MgAg2GeO4 (space group I-4) | PBEsol (remark: doubtful: the cell is unstable against strain in DFT) | elastic constant C11: 94.01 GPa | elastic constant C12: 138.7 GPa | elastic constant C13: 92.81 GPa | elastic constant C33: 111.7 GPa | elastic constant C44: -22.20 GPa
trigonal Zr6SnBi2 intermetallic (space group P31m), neutral Bi-on-Zr antisite defect (Bi_{Zr}) (4-fold site), 27-atom host supercell, chemical potentials taken from the elemental phases | PBEsol | formation energy: 2.15 eV
In2Ga3P2As3 (space group Cm), Ge substituting for In (next to 3 As and 1 P), 1 in 6 | HSE06 (remark: doubtful: it includes the strain energy of another functional's geometry) | substitution energy: 1.25 eV
Mg3TaPd4 (space group P4/mmm), (110) surface, 10.3 Å film | HSE06 | calculated band gap: 0.00 eV
orthorhombic CsCNSe (space group Pnma), (100) surface, t_film = 4.0 Å | HSE06 | mean distance to the nearest neighbour: 1.807 Å | distance between the film's outermost nuclei: 3.921 Å | shortest distance between two atoms: 1.173 Å
rhombohedral CaNbO3 (calcium niobium oxide) (space group R3c) | MACE-MPA-0 (machine-learned potential) | bulk modulus: 174 GPa
tetragonal Sc2NiAl4Ge2 (scandium nickel aluminum germanide) (space group I4/mmm), (001) surface, t_film = 9.3 Å | PBEsol | surface energy: 1.14 J/m2
cubic V6PdSb (vanadium palladium antimonide) (space group Pm-3), Au-for-Pd substitution (Au_{Pd}), 1 in every 4 substituted | PBEsol | substitution energy: 0.05 eV
tetragonal Sr2AuBi intermetallic (space group P4/mmm), neutral Au self-interstitial (Au_{i}), 32-atom host supercell, chemical potentials taken from the elemental phases | rev-vdW-DF2 (remark: doubtful: it includes the strain energy of another functional's geometry) | formation energy: -0.26 eV
tetragonal MgLa2Cu3Zn4 intermetallic (space group P-4m2), neutral Zn-site vacancy (V_{Zn}) (site 2 of 3), 40-atom host supercell, chemical potentials taken from the elemental phases | r2SCAN | formation energy: 1.24 eV
CaV2O5 (space group P21/m), Li substituting for Ca, 1 in 4 | PBEsol (remark: doubtful: it relaxed to a cell whose proportions differ from the given one's by over 8%) | net spin moment of the cell: 0.000 μB | largest spin moment on one atom: 0.672 μB
monoclinic Cs2HfCl4Br2 (space group C2/m), (100) surface, t_film = 19.1 Å | HSE06 | surface energy: 0.08 J/m2
orthorhombic MnFe3Co intermetallic (space group Cmmm) | r2SCAN (remark: doubtful) | lowest optical phonon at the zone centre (negative if imaginary): -73.33 cm⁻¹
rhombohedral BiNiF6 (bismuth nickel fluoride) (space group R-3) | HSEsol | largest spin moment on one atom: 1.597 μB
hexagonal Sr2Mg6Sn3 intermetallic (space group P-62m), (10-10) surface, t_film = 7.5 Å | vdW-DF2 (remark: doubtful) | density of states within about 0.2 eV of the Fermi level: 0.365 states/eV per atom
tetragonal Ga4P3Sb (space group I-42m), neutral Sb-site vacancy (V_{Sb}), 32 atoms/cell | MS0 | largest spin moment on one atom: 0.074 μB
tetragonal WAl intermetallic (space group P4/nmm) | SOGGA | calculated band gap: 0.00 eV
tetragonal Nb5Se4 (niobium selenide) (space group I4/m), Li-for-Nb substitution (Li_{Nb}) (7-fold site), 1 in every 15 substituted | r2SCAN+D3(BJ)-ATM | substitution energy: -0.90 eV
monoclinic Hf4Ti2Al3C3 (hafnium titanium aluminum carbide) (space group C2/c) | r2SCAN-L | density of states within about 0.4 eV of the Fermi level: 0.363 states/eV per atom
monoclinic Ba2Sc2O5 (barium scandium oxide) (space group Cm), F-for-O substitution (F_{O}) (4-fold site), 1 in every 20 substituted | r2SCAN+D3(BJ)-ATM (remark: doubtful: the cell, or its vacuum, may be too small for this result) | substitution energy: 0.45 eV
tetragonal Mn2GaGe (manganese gallium germanide) (space group I4mm), (100) surface, t_film = 8.1 Å | MACE-MPA-0 (machine-learned potential) | surface energy: 1.51 J/m2
tetragonal Ti4NbGe3 (titanium niobium germanide) (space group I4/mcm), (101) surface, t_film = 11.3 Å | HSE06 | density of states within about 0.2 eV of the Fermi level: 0.527 states/eV per atom
tetragonal Nb4WMo5 intermetallic (space group P4/mmm) | PBEsol+DMFT | largest lasting moment of a d shell in the paramagnet: 0.060 μB | largest instantaneous moment of a d shell: 1.753 μB
orthorhombic VNi intermetallic (space group Pnma), Ta-for-vanadium substitution (Ta_{V}) (10-fold site), 1 in every 16 substituted | OFR2 | density of states within about 0.4 eV of the Fermi level: 1.007 states/eV per atom